r²SCAN gives the C3 Hf1 Nb2 (010) surface (#71) a work function Φ of 3.44 eV.
r2SCAN+rVV10 predicts that Hf3 Lu8 Se18 (#5) has an enthalpy of formation of -1.89 eV atom⁻¹.
PBEsol gives As4 Sb1 Sc4 Y1 (#87) a V/N of 21.6 Å^3/atom.
r²SCAN predicts that Ag1 Ba3 Cu2 F3 S3 (#59) has an enthalpy of formation of -2.26 eV atom⁻¹.